Computed values

Ba₂LaNbO₆ in #148
functional: r2SCAN
effective mass of conduction electrons within the a–b plane: 0.92 m_0
electron effective mass along [001]: 0.89 m_0